DFT results

DFT (r2SCAN) run on ZrHfTiO (Immm) finished: mean distance from Hf to its 2 nearest neighbours = 2.205 Å
hybrid DFT (HSE06) run on BaRhCoSb2 (I-4m2) finished: formation energy = -0.71 eV per atom
DFT (PBEsol) run on LiMgGaO3 (Imm2) finished: elastic Debye temperature = 758.6 K
DFT (r2SCAN) run on La3Bi6SbAs2 (C2/m) finished: formation energy = -0.61 eV per atom
DFT (r2SCAN) run on Sn3N4 (R-3m) finished: density = 7.435 g/cm³, mean distance to the nearest neighbour = 2.122 Å, lattice constant a = 3.306 Å, lattice constant c = 29.17 Å, mean distance from the Sn site to its first shell of neighbours = 2.205 Å; vs experiment: Sn3N4 (γ, spinel, Fd-3m): density 7.42 g/cm³
PET-MAD-S 1.6 (machine-learned potential) run on RaSrSeTe (R3m) finished: volume = 38.7 Å³ per atom
hybrid DFT (HSE06) run on Mg3SrO4 (Cmmm) finished: formation energy = -2.60 eV per atom
hybrid DFT (HSE06) run on CaO2 (Pna21) finished: volume = 12.5 Å³ per atom